Relaxed structures from a DFT study of these cases:
- (cyclopentadienyl)indium adsorbed on a full inhibitor layer of (dimethylamino)trimethylsilane (bound by SiMe3(NMe2) + H* → SiC3H9* + C2H7N; 2.7 per nm²) on amorphous Al2O3 with 7.2 OH per nm²
- the reaction O-H* + InCp → O-In* + CpH (InCp = (cyclopentadienyl)indium) at a full inhibitor layer of (dimethylamino)trimethylsilane (bound by SiMe3(NMe2) + H* → SiC3H9* + C2H7N; 2.7 per nm²) on amorphous Al2O3 with 7.2 OH per nm²
- the reaction O-[C3H9Si]* + InCp → O-In* + [C3H9Si]C5H5 (InCp = (cyclopentadienyl)indium) at a full inhibitor layer of (dimethylamino)trimethylsilane (bound by SiMe3(NMe2) + H* → SiC3H9* + C2H7N; 2.7 per nm²) on amorphous Al2O3 with 7.2 OH per nm²
- (cyclopentadienyl)indium adsorbed on a full inhibitor layer of (dimethylamino)trimethylsilane (bound by SiMe3(NMe2) + H* → SiC3H9* + C2H7N; 2.7 per nm²), less one molecule per cell, on amorphous Al2O3 with 7.2 OH per nm²
- the reaction O-H* + InCp → O-In* + CpH (InCp = (cyclopentadienyl)indium) at a full inhibitor layer of (dimethylamino)trimethylsilane (bound by SiMe3(NMe2) + H* → SiC3H9* + C2H7N; 2.7 per nm²), less one molecule per cell, on amorphous Al2O3 with 7.2 OH per nm²
- the reaction O-[C3H9Si]* + InCp → O-In* + [C3H9Si]C5H5 (InCp = (cyclopentadienyl)indium) at a full inhibitor layer of (dimethylamino)trimethylsilane (bound by SiMe3(NMe2) + H* → SiC3H9* + C2H7N; 2.7 per nm²), less one molecule per cell, on amorphous Al2O3 with 7.2 OH per nm²

They can include metastable forms and reference structures, such as a clean host or a free molecule. Learned potentials proposed many of the starting structures, and made any amorphous part.

A slab (Al36C9H38O61Si3), relaxed in r2SCAN+rVV10 with the first 52 atoms held:
147
Lattice="10.3634 0 0 -0.0736 10.699 0 0 0 27.5" pbc="T T F"
H 0.559 4.656 6
H 9.607 0.713 6.199
H 5.632 10.403 6.731
O 0.467 5.129 6.829
O 9.748 10.666 6.761
H 9.216 6.821 7.071
O 5.081 10.394 7.52
H 5.85 3.325 7.611
H 1.074 0.032 7.696
O 8.667 6.339 7.703
O 9.895 2.857 7.856
O 7.309 9.059 7.923
O 7.394 1.112 8.008
O 5.21 2.731 8.013
O 2.407 3.369 8.13
Al 9.449 4.684 8.081
Al 1.776 5.05 8.104
O 2.843 6.349 8.106
Al 8.641 10.293 8.097
O 1.708 0.529 8.281
Al 1.059 2.227 8.485
Al 5.694 1.061 8.626
O 7.882 4.029 8.639
O 9.609 8.793 8.656
Al 8.473 2.212 8.85
Al 5.698 9.097 8.78
Al 8.071 7.672 8.858
O 3.776 9.044 9.201
Al 3.864 3.176 9.336
O 0.419 4.942 9.326
O 9.387 0.712 9.424
Al 3.141 7.388 9.432
O 4.031 1.361 9.509
O 6.329 7.542 9.528
Al 2.936 10.63 9.5
O 5.972 10.427 9.972
Al 6.879 4.149 10.114
O 0.801 2.328 10.245
O 5.134 4.168 10.174
Al 10.305 8.272 10.16
O 1.593 7.613 10.329
O 9.011 7.104 10.36
O 7.605 2.534 10.503
O 2.728 4.054 10.619
Al 0.226 0.58 10.739
O 4.096 6.629 10.674
Al 0.954 4.024 10.781
O 1.936 10.629 10.955
O 7.274 5.504 11.122
Al 5.875 6.843 11.183
O 9.971 9.604 11.252
Al 4.009 4.947 11.604
Al 5.877 10.123 11.642
Al 8.891 5.924 11.705
O 10.066 4.549 11.958
Al 8.006 1.815 12.091
Al 1.992 7.286 12.084
O 9.728 1.315 12.202
O 6.368 8.452 12.187
O 4.376 10.533 12.507
O 6.872 0.555 12.578
O 2.47 5.654 12.552
O 5.237 5.968 12.614
O 0.283 7.447 12.683
Al 2.538 10.391 12.698
O 4.497 3.595 12.799
Al 10.087 9.146 12.903
O 2.745 8.53 13.087
O 7.609 3.116 13.18
O 2.292 1.437 13.301
O 8.628 5.93 13.513
O 0.879 10.237 13.536
Al 0.361 1.221 13.721
Al 3.5 2.551 13.781
Al 6.013 3.332 13.808
Al 9.7 4.344 13.834
Al 7.068 8.516 13.864
Al 5.329 0.229 14.046
O 8.816 8.622 13.968
Al 2.258 5.402 14.283
Al 5.148 6.141 14.317
O 0.218 2.882 14.384
O 5.045 1.909 14.495
O 0.557 5.525 14.54
Al 9.962 7.055 14.458
H 1.605 3.343 14.798
O 2.57 3.721 14.768
O 6.504 7.147 14.786
O 6.586 9.984 14.78
O 9.391 0.836 14.934
O 6.042 4.717 14.924
O 3.506 6.544 14.852
O 3.827 10.017 14.925
Al 2.854 8.322 14.97
Al 7.653 5.625 15.099
O 1.004 8.046 15.213
O 8.652 4.158 15.358
Al 7.992 10.668 15.682
Al 9.223 2.508 15.784
O 8.858 6.765 15.944
H 3.782 10.209 15.875
H 0.89 8.197 16.161
O 7.578 1.622 16.278
H 8.53 7.604 16.32
H 2.446 1.659 16.471
O 3.058 8.416 16.728
H 1.232 5.103 16.848
O 8.321 9.483 16.89
H 7.028 1.853 17.027
H 5.879 6.842 17.141
O 10.101 2.471 17.263
H 4.507 5.746 17.401
C 2.559 1.976 17.512
H 0.643 10.453 17.504
H 3.483 2.556 17.584
H 5.847 9.65 17.579
C 5.052 6.599 17.813
C 1.318 4.787 17.89
Si 3.958 8.109 18.044
H 2.673 1.069 18.11
Si 1.044 2.947 18.093
H 0.898 8.795 18.075
H 2.295 5.094 18.272
C 0.397 9.739 18.295
H 0.553 5.338 18.444
C 5.077 9.577 18.353
Si 8.913 9.567 18.428
H 4.511 10.514 18.377
H 8.834 7.111 18.736
H 5.488 6.286 18.766
H 8.718 1.271 18.89
H 0.84 10.11 19.222
H 7.221 0.405 19.307
C 8.311 0.358 19.33
C 8.474 7.977 19.3
H 5.589 9.485 19.313
H 2.091 7.172 19.433
H 7.396 7.865 19.425
C 2.935 7.846 19.588
C 0.813 2.62 19.918
H 2.546 8.787 19.978
H 0.67 1.559 20.131
H 10.305 3.156 20.302
H 8.933 7.937 20.291
H 8.617 0.336 20.38
H 3.569 7.408 20.364
H 1.686 2.958 20.484

A slab (Al36C14H43InO61Si3), relaxed in r2SCAN+rVV10 with the first 52 atoms held:
158
Lattice="10.3634 0 0 -0.0736 10.699 0 0 0 30" pbc="T T F"
H 0.559 4.656 6
H 9.607 0.713 6.199
H 5.632 10.403 6.731
O 0.467 5.129 6.829
O 9.748 10.666 6.761
H 9.216 6.821 7.071
O 5.081 10.394 7.52
H 5.85 3.325 7.611
H 1.074 0.032 7.696
O 8.667 6.339 7.703
O 9.895 2.857 7.856
O 7.309 9.059 7.923
O 7.394 1.112 8.008
O 5.21 2.731 8.013
O 2.407 3.369 8.13
Al 9.449 4.684 8.081
Al 1.776 5.05 8.104
O 2.843 6.349 8.106
Al 8.641 10.293 8.097
O 1.708 0.529 8.281
Al 1.059 2.227 8.485
Al 5.694 1.061 8.626
O 7.882 4.029 8.639
O 9.609 8.793 8.656
Al 8.473 2.212 8.85
Al 5.698 9.097 8.78
Al 8.071 7.672 8.858
O 3.776 9.044 9.201
Al 3.864 3.176 9.336
O 0.419 4.942 9.326
O 9.387 0.712 9.424
Al 3.141 7.388 9.432
O 4.031 1.361 9.509
O 6.329 7.542 9.528
Al 2.936 10.63 9.5
O 5.972 10.427 9.972
Al 6.879 4.149 10.114
O 0.801 2.328 10.245
O 5.134 4.168 10.174
Al 10.305 8.272 10.16
O 1.593 7.613 10.329
O 9.011 7.104 10.36
O 7.605 2.534 10.503
O 2.728 4.054 10.619
Al 0.226 0.58 10.739
O 4.096 6.629 10.674
Al 0.954 4.024 10.781
O 1.936 10.629 10.955
O 7.274 5.504 11.122
Al 5.875 6.843 11.183
O 9.971 9.604 11.252
Al 4.009 4.947 11.604
Al 5.882 10.12 11.638
Al 8.891 5.924 11.704
O 10.07 4.555 11.961
Al 8.006 1.817 12.092
Al 1.996 7.286 12.084
O 9.724 1.307 12.208
O 6.377 8.451 12.184
O 4.381 10.537 12.49
O 6.869 0.556 12.585
O 2.472 5.656 12.562
O 5.236 5.971 12.614
O 0.291 7.45 12.69
Al 2.546 10.394 12.7
O 4.498 3.599 12.792
Al 10.093 9.149 12.904
O 2.754 8.528 13.083
O 7.606 3.123 13.172
O 2.285 1.445 13.28
O 8.632 5.942 13.512
O 0.889 10.235 13.538
Al 0.362 1.218 13.73
Al 3.494 2.551 13.763
Al 6.012 3.337 13.803
Al 9.7 4.349 13.84
Al 7.077 8.516 13.859
Al 5.351 0.236 14.025
O 8.826 8.624 13.977
Al 2.254 5.408 14.294
Al 5.142 6.151 14.314
O 0.204 2.881 14.38
O 5.042 1.912 14.478
Al 9.967 7.06 14.462
O 0.555 5.525 14.564
H 1.617 3.341 14.819
O 2.575 3.72 14.763
O 6.507 7.147 14.777
O 6.588 9.972 14.78
O 6.027 4.722 14.926
O 3.506 6.552 14.868
O 3.824 10.032 14.886
O 9.409 0.819 14.957
Al 2.864 8.34 14.965
Al 7.643 5.64 15.09
O 1.017 8.042 15.221
O 8.631 4.174 15.35
Al 7.985 10.673 15.692
Al 9.215 2.502 15.783
H 3.734 10.266 15.823
O 8.859 6.769 15.952
O 7.511 1.632 16.181
H 0.902 8.192 16.169
H 3.479 1.635 16.293
H 8.537 7.598 16.352
O 3.078 8.478 16.722
H 1.762 1.754 16.801
H 6.94 1.897 16.906
O 8.304 9.543 16.958
C 2.791 1.607 17.14
H 5.429 3.425 17.194
H 1.514 4.307 17.214
H 6.085 7.374 17.24
O 9.982 2.603 17.308
H 4.956 6.008 17.264
H 2.976 5.3 17.363
H 2.856 0.621 17.601
C 5.275 6.902 17.802
H 0.551 0.283 17.916
C 2.351 4.563 17.868
H 0.947 9.273 17.903
H 5.463 10.105 17.885
Si 3.911 8.164 18.08
C 5.133 3.198 18.224
Si 3.265 2.994 18.304
C 0.35 10.024 18.426
H 5.619 2.27 18.547
In 9.389 4.186 18.47
Si 8.887 9.679 18.497
C 4.814 9.698 18.669
H 1.966 5.033 18.776
H 5.689 6.574 18.76
H 8.526 1.356 18.874
H 5.501 4.005 18.859
H 8.933 7.224 18.873
H 4.137 10.485 19.006
H 1.815 7.24 19.084
H 7.114 0.419 19.431
C 8.204 0.443 19.387
C 8.529 8.093 19.404
H 0.771 10.117 19.432
C 2.764 7.62 19.466
H 7.458 7.926 19.533
H 5.458 9.439 19.514
H 0.704 1.769 19.777
C 2.829 2.496 20.113
H 3.213 6.827 20.069
H 2.535 8.454 20.133
H 3.343 1.537 20.247
C 1.359 2.47 20.275
H 8.578 0.491 20.415
H 8.988 8.105 20.396
C 3.27 3.598 20.995
C 0.993 3.502 21.085
H 4.301 3.883 21.147
H -0.018 3.757 21.374
C 2.176 4.205 21.522
H 2.178 5.075 22.164

A slab (Al36C6H29InO61Si2), relaxed in r2SCAN+rVV10 with the first 52 atoms held:
135
Lattice="10.3634 0 0 -0.0736 10.699 0 0 0 30" pbc="T T F"
H 0.559 4.656 6
H 9.607 0.713 6.199
H 5.632 10.403 6.731
O 0.467 5.129 6.829
O 9.748 10.666 6.761
H 9.216 6.821 7.071
O 5.081 10.394 7.52
H 5.85 3.325 7.611
H 1.074 0.032 7.696
O 8.667 6.339 7.703
O 9.895 2.857 7.856
O 7.309 9.059 7.923
O 7.394 1.112 8.008
O 5.21 2.731 8.013
O 2.407 3.369 8.13
Al 9.449 4.684 8.081
Al 1.776 5.05 8.104
O 2.843 6.349 8.106
Al 8.641 10.293 8.097
O 1.708 0.529 8.281
Al 1.059 2.227 8.485
Al 5.694 1.061 8.626
O 7.882 4.029 8.639
O 9.609 8.793 8.656
Al 8.473 2.212 8.85
Al 5.698 9.097 8.78
Al 8.071 7.672 8.858
O 3.776 9.044 9.201
Al 3.864 3.176 9.336
O 0.419 4.942 9.326
O 9.387 0.712 9.424
Al 3.141 7.388 9.432
O 4.031 1.361 9.509
O 6.329 7.542 9.528
Al 2.936 10.63 9.5
O 5.972 10.427 9.972
Al 6.879 4.149 10.114
O 0.801 2.328 10.245
O 5.134 4.168 10.174
Al 10.305 8.272 10.16
O 1.593 7.613 10.329
O 9.011 7.104 10.36
O 7.605 2.534 10.503
O 2.728 4.054 10.619
Al 0.226 0.58 10.739
O 4.096 6.629 10.674
Al 0.954 4.024 10.781
O 1.936 10.629 10.955
O 7.274 5.504 11.122
Al 5.875 6.843 11.183
O 9.971 9.604 11.252
Al 4.009 4.947 11.604
Al 5.879 10.122 11.641
Al 8.889 5.928 11.7
O 10.064 4.559 11.951
Al 8.005 1.816 12.093
Al 1.998 7.283 12.084
O 9.724 1.309 12.2
O 6.375 8.455 12.191
O 4.383 10.537 12.506
O 6.87 0.553 12.589
O 2.468 5.65 12.56
O 5.238 5.971 12.613
O 0.294 7.449 12.688
Al 2.546 10.396 12.697
O 4.492 3.601 12.809
Al 10.096 9.149 12.903
O 2.753 8.531 13.082
O 7.604 3.123 13.172
O 2.3 1.438 13.297
O 8.634 5.945 13.507
O 0.887 10.24 13.535
Al 0.367 1.226 13.718
Al 3.501 2.551 13.795
Al 6.012 3.339 13.811
Al 9.693 4.347 13.817
Al 7.08 8.526 13.868
Al 5.359 0.236 14.041
O 8.829 8.624 13.972
O 0.232 2.899 14.336
Al 2.26 5.393 14.294
Al 5.149 6.15 14.314
O 5.052 1.912 14.499
Al 9.969 7.059 14.455
O 0.556 5.518 14.566
H 1.574 3.327 14.764
O 2.557 3.707 14.789
O 6.51 7.153 14.78
O 6.613 9.99 14.802
O 9.403 0.863 14.934
O 6.041 4.727 14.925
O 3.509 6.541 14.856
O 3.857 10.012 14.913
Al 2.864 8.325 14.957
Al 7.649 5.638 15.088
O 1.015 8.034 15.213
O 8.646 4.171 15.334
Al 8.027 10.675 15.699
Al 9.236 2.522 15.805
O 8.868 6.759 15.949
H 3.819 10.185 15.866
H 0.925 8.132 16.172
O 7.593 1.619 16.304
H 8.57 7.593 16.361
O 3.06 8.43 16.709
O 8.449 9.527 16.915
H 7.095 1.827 17.097
O 10.154 2.691 17.236
H 6.04 7.32 17.222
H 4.858 6.019 17.496
H 0.621 0.59 17.644
H 1.223 9.637 17.63
In 0.57 4.511 17.682
H 5.476 10.138 17.73
C 5.258 6.957 17.893
Si 3.907 8.244 18.082
C 0.567 10.326 18.166
Si 9.177 9.74 18.388
C 4.717 9.889 18.481
H 3.978 10.695 18.514
H 9.65 7.324 18.714
H 5.72 6.735 18.859
H 8.657 1.352 18.952
H 1.021 10.508 19.145
H 2.313 6.774 19.267
C 9.098 8.093 19.264
H 7.292 0.278 19.362
C 8.379 0.376 19.364
H 8.065 7.751 19.369
C 2.799 7.727 19.491
H 5.221 9.867 19.45
H 2.015 8.457 19.691
H 9.536 8.153 20.263
H 8.708 0.361 20.407
H 3.38 7.597 20.409

A slab (Al36C11H35InO61Si2), relaxed in r2SCAN+rVV10 with the first 52 atoms held:
146
Lattice="10.3634 0 0 -0.0736 10.699 0 0 0 30" pbc="T T F"
H 0.559 4.656 6
H 9.607 0.713 6.199
H 5.632 10.403 6.731
O 0.467 5.129 6.829
O 9.748 10.666 6.761
H 9.216 6.821 7.071
O 5.081 10.394 7.52
H 5.85 3.325 7.611
H 1.074 0.032 7.696
O 8.667 6.339 7.703
O 9.895 2.857 7.856
O 7.309 9.059 7.923
O 7.394 1.112 8.008
O 5.21 2.731 8.013
O 2.407 3.369 8.13
Al 9.449 4.684 8.081
Al 1.776 5.05 8.104
O 2.843 6.349 8.106
Al 8.641 10.293 8.097
O 1.708 0.529 8.281
Al 1.059 2.227 8.485
Al 5.694 1.061 8.626
O 7.882 4.029 8.639
O 9.609 8.793 8.656
Al 8.473 2.212 8.85
Al 5.698 9.097 8.78
Al 8.071 7.672 8.858
O 3.776 9.044 9.201
Al 3.864 3.176 9.336
O 0.419 4.942 9.326
O 9.387 0.712 9.424
Al 3.141 7.388 9.432
O 4.031 1.361 9.509
O 6.329 7.542 9.528
Al 2.936 10.63 9.5
O 5.972 10.427 9.972
Al 6.879 4.149 10.114
O 0.801 2.328 10.245
O 5.134 4.168 10.174
Al 10.305 8.272 10.16
O 1.593 7.613 10.329
O 9.011 7.104 10.36
O 7.605 2.534 10.503
O 2.728 4.054 10.619
Al 0.226 0.58 10.739
O 4.096 6.629 10.674
Al 0.954 4.024 10.781
O 1.936 10.629 10.955
O 7.274 5.504 11.122
Al 5.875 6.843 11.183
O 9.971 9.604 11.252
Al 4.009 4.947 11.604
Al 5.879 10.117 11.638
Al 8.894 5.926 11.702
O 10.065 4.547 11.954
Al 8.011 1.815 12.091
Al 1.993 7.274 12.079
O 9.732 1.309 12.218
O 6.37 8.454 12.199
O 4.381 10.546 12.495
O 6.872 0.553 12.578
O 2.479 5.65 12.568
O 5.236 5.975 12.62
O 0.28 7.431 12.661
Al 2.548 10.395 12.684
O 4.488 3.602 12.806
Al 10.103 9.137 12.9
O 2.745 8.53 13.067
O 7.611 3.12 13.172
O 2.306 1.432 13.32
O 8.622 5.928 13.505
O 0.892 10.235 13.526
Al 0.383 1.221 13.739
Al 3.511 2.546 13.804
Al 6.015 3.345 13.797
Al 9.698 4.338 13.828
Al 7.077 8.523 13.881
Al 5.379 0.233 14.025
O 8.827 8.611 13.957
Al 2.259 5.393 14.301
Al 5.141 6.159 14.323
O 0.223 2.888 14.383
Al 9.956 7.043 14.438
O 5.072 1.909 14.48
O 0.556 5.521 14.534
H 1.621 3.338 14.843
O 2.584 3.713 14.805
O 6.499 7.155 14.805
O 6.645 10.011 14.791
O 6.033 4.725 14.925
O 3.497 6.552 14.88
Al 2.852 8.339 14.941
O 3.94 9.94 14.903
O 9.46 0.84 14.995
Al 7.648 5.629 15.089
O 0.984 8.044 15.174
O 8.643 4.158 15.345
Al 8.051 10.666 15.72
Al 9.251 2.525 15.812
O 8.861 6.759 15.928
H 4.009 10.047 15.87
H 0.804 8.388 16.059
O 7.645 1.609 16.335
H 8.551 7.614 16.288
O 3.022 8.577 16.702
H 4.983 2.661 16.925
O 8.423 9.433 16.864
H 7.035 1.831 17.047
H 5.518 0.001 17.123
H 0.835 5.641 17.075
O 10.142 2.657 17.294
H 2.86 7.833 17.285
In 2.278 0.792 17.487
H 2.133 4.542 17.573
C 4.697 2.003 17.734
C 4.953 0.605 17.821
C 1.225 5.052 17.91
H 8.363 5.238 17.883
Si 10.297 3.799 18.449
H 10.107 7.425 18.401
H 6.04 8.511 18.439
H 7.101 7.102 18.522
Si 8.406 9.216 18.499
H 1.497 5.734 18.721
H 0.506 8.992 18.722
C 8.66 4.655 18.756
C 3.965 2.377 18.881
C 6.95 8.117 18.899
C 4.379 0.128 19.018
H 9.078 0.865 18.954
H 7.874 3.926 18.975
C 10.004 8.362 18.954
H 3.626 3.375 19.118
H 7.35 0.6 19.246
C 8.346 0.162 19.362
H 4.331 9.807 19.372
H 8.719 5.339 19.606
C 3.763 1.22 19.671
H 1.362 2.435 19.989
H 6.776 8.041 19.976
H 10.05 8.121 20.019
C 0.454 3.033 20.073
H 8.536 0.058 20.434
H 10.03 2.392 20.476
H 3.26 1.181 20.626
H 0.647 3.82 20.809

A slab (Al36C11H35InO61Si2), relaxed in r2SCAN+rVV10 with the first 52 atoms held:
146
Lattice="10.3634 0 0 -0.0736 10.699 0 0 0 30" pbc="T T F"
H 0.559 4.656 6
H 9.607 0.713 6.199
H 5.632 10.403 6.731
O 0.467 5.129 6.829
O 9.748 10.666 6.761
H 9.216 6.821 7.071
O 5.081 10.394 7.52
H 5.85 3.325 7.611
H 1.074 0.032 7.696
O 8.667 6.339 7.703
O 9.895 2.857 7.856
O 7.309 9.059 7.923
O 7.394 1.112 8.008
O 5.21 2.731 8.013
O 2.407 3.369 8.13
Al 9.449 4.684 8.081
Al 1.776 5.05 8.104
O 2.843 6.349 8.106
Al 8.641 10.293 8.097
O 1.708 0.529 8.281
Al 1.059 2.227 8.485
Al 5.694 1.061 8.626
O 7.882 4.029 8.639
O 9.609 8.793 8.656
Al 8.473 2.212 8.85
Al 5.698 9.097 8.78
Al 8.071 7.672 8.858
O 3.776 9.044 9.201
Al 3.864 3.176 9.336
O 0.419 4.942 9.326
O 9.387 0.712 9.424
Al 3.141 7.388 9.432
O 4.031 1.361 9.509
O 6.329 7.542 9.528
Al 2.936 10.63 9.5
O 5.972 10.427 9.972
Al 6.879 4.149 10.114
O 0.801 2.328 10.245
O 5.134 4.168 10.174
Al 10.305 8.272 10.16
O 1.593 7.613 10.329
O 9.011 7.104 10.36
O 7.605 2.534 10.503
O 2.728 4.054 10.619
Al 0.226 0.58 10.739
O 4.096 6.629 10.674
Al 0.954 4.024 10.781
O 1.936 10.629 10.955
O 7.274 5.504 11.122
Al 5.875 6.843 11.183
O 9.971 9.604 11.252
Al 4.009 4.947 11.604
Al 5.878 10.117 11.638
Al 8.894 5.926 11.702
O 10.066 4.547 11.955
Al 8.009 1.815 12.091
Al 1.993 7.275 12.079
O 9.731 1.311 12.217
O 6.37 8.454 12.199
O 4.38 10.545 12.494
O 6.87 0.554 12.577
O 2.479 5.65 12.568
O 5.236 5.975 12.62
O 0.28 7.431 12.661
Al 2.548 10.395 12.684
O 4.487 3.602 12.807
Al 10.103 9.137 12.9
O 2.744 8.53 13.068
O 7.608 3.121 13.171
O 2.305 1.434 13.313
O 8.623 5.928 13.505
O 0.892 10.236 13.527
Al 0.382 1.221 13.738
Al 3.51 2.546 13.803
Al 6.014 3.346 13.797
Al 9.699 4.337 13.829
Al 7.077 8.524 13.88
Al 5.379 0.234 14.024
O 8.827 8.611 13.957
Al 2.259 5.393 14.302
Al 5.141 6.159 14.323
O 0.225 2.888 14.386
Al 9.955 7.044 14.439
O 5.071 1.909 14.48
O 0.556 5.521 14.534
H 1.621 3.338 14.844
O 2.584 3.713 14.806
O 6.5 7.155 14.804
O 6.644 10.01 14.792
O 6.032 4.726 14.926
O 3.496 6.552 14.881
Al 2.852 8.34 14.941
O 3.939 9.942 14.902
O 9.458 0.84 14.994
Al 7.648 5.629 15.088
O 0.984 8.045 15.175
O 8.643 4.158 15.345
Al 8.049 10.666 15.719
Al 9.25 2.524 15.811
O 8.86 6.758 15.929
H 4.008 10.047 15.868
H 0.804 8.386 16.061
O 7.645 1.608 16.338
H 8.55 7.612 16.289
O 3.024 8.581 16.702
H 5.01 2.655 16.931
O 8.42 9.434 16.865
H 7.038 1.829 17.052
H 0.816 5.655 17.08
H 5.44 10.688 17.128
O 10.139 2.656 17.295
H 2.868 7.838 17.288
In 2.278 0.825 17.476
H 2.115 4.552 17.568
C 4.711 1.999 17.737
C 4.95 0.599 17.823
C 1.208 5.061 17.91
H 8.318 5.19 17.876
Si 10.287 3.802 18.45
H 10.112 7.435 18.406
H 7.103 7.102 18.522
H 6.038 8.509 18.453
Si 8.403 9.219 18.5
H 1.484 5.738 18.723
H 0.504 9.007 18.716
C 8.643 4.641 18.761
H 9.058 0.875 18.945
C 3.974 2.38 18.88
C 6.952 8.115 18.904
C 4.361 0.125 19.014
H 7.873 3.907 19.019
C 10.005 8.375 18.955
H 3.645 3.382 19.115
H 7.334 0.595 19.251
C 8.335 0.167 19.36
H 4.297 9.803 19.364
H 8.708 5.354 19.587
C 3.753 1.223 19.665
H 1.404 2.51 20
H 6.787 8.035 19.982
H 10.057 8.139 20.021
C 0.457 3.046 20.074
H 8.534 0.067 20.431
H 10.07 2.35 20.455
H 3.241 1.187 20.616
H 0.584 3.834 20.822

A slab (Al36C6H30O61Si2), relaxed in r2SCAN+rVV10 with the first 52 atoms held:
135
Lattice="10.3634 0 0 -0.0736 10.699 0 0 0 27.5" pbc="T T F"
H 0.559 4.656 6
H 9.607 0.713 6.199
H 5.632 10.403 6.731
O 0.467 5.129 6.829
O 9.748 10.666 6.761
H 9.216 6.821 7.071
O 5.081 10.394 7.52
H 5.85 3.325 7.611
H 1.074 0.032 7.696
O 8.667 6.339 7.703
O 9.895 2.857 7.856
O 7.309 9.059 7.923
O 7.394 1.112 8.008
O 5.21 2.731 8.013
O 2.407 3.369 8.13
Al 9.449 4.684 8.081
Al 1.776 5.05 8.104
O 2.843 6.349 8.106
Al 8.641 10.293 8.097
O 1.708 0.529 8.281
Al 1.059 2.227 8.485
Al 5.694 1.061 8.626
O 7.882 4.029 8.639
O 9.609 8.793 8.656
Al 8.473 2.212 8.85
Al 5.698 9.097 8.78
Al 8.071 7.672 8.858
O 3.776 9.044 9.201
Al 3.864 3.176 9.336
O 0.419 4.942 9.326
O 9.387 0.712 9.424
Al 3.141 7.388 9.432
O 4.031 1.361 9.509
O 6.329 7.542 9.528
Al 2.936 10.63 9.5
O 5.972 10.427 9.972
Al 6.879 4.149 10.114
O 0.801 2.328 10.245
O 5.134 4.168 10.174
Al 10.305 8.272 10.16
O 1.593 7.613 10.329
O 9.011 7.104 10.36
O 7.605 2.534 10.503
O 2.728 4.054 10.619
Al 0.226 0.58 10.739
O 4.096 6.629 10.674
Al 0.954 4.024 10.781
O 1.936 10.629 10.955
O 7.274 5.504 11.122
Al 5.875 6.843 11.183
O 9.971 9.604 11.252
Al 4.009 4.947 11.604
Al 5.879 10.122 11.641
Al 8.893 5.927 11.702
O 10.065 4.551 11.953
Al 8.006 1.817 12.091
Al 1.993 7.276 12.082
O 9.727 1.312 12.203
O 6.368 8.455 12.198
O 4.38 10.544 12.5
O 6.87 0.558 12.58
O 2.479 5.651 12.569
O 5.236 5.975 12.621
O 0.281 7.435 12.668
Al 2.546 10.395 12.687
O 4.495 3.599 12.803
Al 10.098 9.138 12.902
O 2.747 8.53 13.072
O 7.607 3.121 13.176
O 2.298 1.438 13.298
O 8.624 5.928 13.508
O 0.889 10.236 13.526
Al 0.375 1.222 13.715
Al 3.506 2.547 13.788
Al 6.013 3.342 13.807
Al 9.7 4.343 13.824
Al 7.072 8.522 13.878
Al 5.356 0.235 14.039
O 8.823 8.612 13.963
Al 2.26 5.395 14.303
Al 5.143 6.158 14.324
O 0.22 2.886 14.359
Al 9.957 7.045 14.448
O 5.058 1.914 14.497
O 0.557 5.522 14.535
H 1.621 3.336 14.833
O 2.581 3.71 14.793
O 6.502 7.154 14.806
O 6.621 10.004 14.791
O 9.426 0.836 14.947
O 6.036 4.726 14.928
O 3.498 6.553 14.881
Al 2.85 8.344 14.946
O 3.883 10.002 14.908
Al 7.652 5.624 15.091
O 0.987 8.045 15.188
O 8.651 4.154 15.353
Al 8.036 10.662 15.7
Al 9.269 2.513 15.779
O 8.86 6.75 15.94
H 3.896 10.086 15.878
H 0.815 8.377 16.079
O 7.644 1.611 16.327
H 8.538 7.603 16.293
O 3.058 8.603 16.692
O 8.408 9.443 16.858
H 7.089 1.867 17.065
H 0.952 5.507 17.054
O 10.226 2.554 17.21
H 2.919 7.881 17.305
H 2.377 4.494 17.375
C 1.461 4.903 17.811
H 8.66 4.945 18.348
H 0.088 7.665 18.305
Si 0.313 3.545 18.413
H 0.69 9.328 18.459
Si 8.569 9.251 18.485
H 1.746 5.56 18.638
H 7.477 7.023 18.571
H 6.296 8.321 18.775
C 10.295 8.623 18.812
H 8.966 0.968 18.907
C 7.305 7.995 19.039
C 9.158 4.372 19.135
C 8.343 0.183 19.342
H 7.295 0.486 19.254
H 2.068 2.035 19.286
H 8.447 3.64 19.528
C 1.204 2.546 19.718
H 9.4 5.067 19.944
H 0.109 8.453 19.878
H 7.335 7.841 20.121
H 0.555 1.783 20.153
H 8.57 0.121 20.41
H 1.565 3.18 20.533
